Computed values

| formula | system | method | remark | ETS relative to the separated reactants [eV] | activation energy Ea referenced to the adsorbed state [eV] |
|---|---|---|---|---|---|
| a-SiO2 slab with 4.1 surface OH per nm² | reaction O-H* + Hf(NMe2)4 → O-Hf(NMe2)3* + HNMe2 (Hf(NMe2)4 = tetrakis(dimethylamido)hafnium) at a full inhibitor layer of acetic acid (bound by AcOH + OH* → C2H3O2* + H2O; 3.4 per nm²), less one molecule per cell,, 1.45 nm² supercell | optB88-vdW//r²SCAN+rVV10 | not checked against measurements; from a constrained structure, not a true saddle; one patch of a glass that a learned potential made; the slab has a lower form | -1.16 | 0.01 |